We ran r²SCAN on SrCrP [P4/nmm] and found that its total magnetic moment per atom is 0.00 μ_B/atom.
We ran r²SCAN on ZrNi$_{3}$Be$_{2}$ [P6/mmm, No. 191] and found that its total magnetic moment per atom is 0.00 μ_B/atom.
We ran r2SCAN+U on V$_{2}$BO$_{4}$ [Fd-3m, No. 227] and found that its total magnetic moment per atom is 0.00 μ_B/atom.
We ran r²SCAN on ThMo$_{2}$Si$_{2}$C [P4/mmm, No. 123] and found that its total magnetic moment per atom is 0.00 μ_B/atom.
When Sc$_{3}$Al [Pm-3m, No. 221] is calculated with PBE, the total magnetic moment per atom is 0.00 μ_B/atom.
When Ti4SiB [P4/nbm] is calculated with r²SCAN, the total magnetic moment per atom is 0.00 μ_B/atom.
When ThMn12-type LaFe$_{12}$ is calculated with r²SCAN, the total magnetic moment per atom is 2.35 μ_B/atom.
We ran HSE06 on LiNi$_{3}$O$_{4}$ [Cmmm, No. 65] and found that its total magnetic moment per atom is 0.12 μ_B/atom.
When MnBO$_{3}$ [R-3, No. 148] is calculated with HSE06, the total magnetic moment per atom is 0.20 μ_B/atom.
We ran r2SCAN+U on CaCo$_{2}$SiO$_{6}$ [Pm, No. 6] and found that its total magnetic moment per atom is 0.00 μ_B/atom.
We ran r2SCAN+U on FeTi$_{2}$VO$_{7}$ [P-1, No. 2] (remark: the magnetic order is undecided) and found that its total magnetic moment per atom is 0.00 μ_B/atom.
We ran r2SCAN+D4 on (P4S4)(NH3)2 [P1] and found that its total magnetic moment per atom is 0.00 μ_B/atom.